First-principles data

According to PET-OMAD-S+D3(BJ) (machine-learned potential), HfSSe (space group P3m1) (+1.5% uniaxial strain along [1-100]) has a volume of 21.6 Å³/atom.